β′-AgZn was studied in DFT-LDA, where its K$_0$ equals 139 GPa.
Within GGA-PBEsol, cubic CoGe (at 4 GPa) (remark: without LO-TO splitting) is found to have a highest-frequency Γ mode without LO–TO splitting of 308 cm⁻¹.
SnSi5C6 [P3m1] (-4.5% biaxial strain in the (0001) plane, other dimensions held) was studied in GFN1-xTB (tight binding), where its hole effective mass (harmonic mean over directions) equals 1.295 m_0.
the tantalum vanadium oxide TaV$_3$O$_8$ [Cmmm] ((100) plane strained biaxially by +1.6%) was studied in PET-OMat-S (machine-learned potential), where its volume per atom equals 11.2 A^3/atom.
ordered MoS$_{1.5}$Se$_{0.5}$ [P3m1] was studied in SevenNet-0 (machine-learned potential) (remark: doubtful: it includes the strain energy of another functional's geometry), where its ΔH$_f$ equals -0.84 eV per atom.
Ta$_3$NbS$_7$Se [P3m1] was studied in PBE+D3(BJ), where its C$_{44}$ equals 19.74 GPa.
Within GGA-PBEsol, RuSi [Pnma] is found to have a near-Fermi-level density of states (DOS, window half-width ≈ 0.2 eV) of 0.690 states/eV per atom.
Within r2SCAN+rVV10, PbHfCSn [R3m] is found to have a ΔH$_f$ of 0.17 eV per atom.